TmHfN2 (space group R-3m) | PBEsol | bulk modulus B0 237 GPa
AcInTe (space group P4/nmm) | PBEsol | E_form -0.95 eV/atom
Hf2GeB2 (space group P63/mmc), (10-12) surface | r²SCAN | work function φ 3.78 eV
PX-phase lead(II) titanate | r2SCAN+U | calculated Eg^dir 2.77 eV
HfTi2 (space group P6/mmm), (10-11) surface | r²SCAN | work function φ 3.93 eV
CaMnAlO4 (space group Pc) | r2SCAN+U | volume per atom 10.1 Å³/atom
Hg3Zn7Si10As20 (space group C2) | r²SCAN | magnetic moment 0.00 μ_B/atom
Ni3Pd4 (space group C2/m) | r²SCAN | largest atomic magnetic moment 1.06 μ_B | magnetisation μ0M 0.49 T | absolute spin polarisation at the Fermi level 73 % | energy advantage of parallel spin alignment over the best alternative arrangement 41 meV per magnetic atom
BiIn3Te2 (space group I4/mmm), (110) surface | r2SCAN+rVV10 | work function φ 4.35 eV
Ca9In10Ge12O48 (space group F222) | r²SCAN | calculated band gap 2.81 eV
TiIrO4 (space group Pc), neutral O vacancy defect (Vac_O) | r²SCAN | total magnetic moment difference (cell with one vacancy minus perfect cell) 1.04 μ_B
LiPt2Be (space group Fm-3m), (110) surface | PBEsol | γ_surf 1.92 J/m²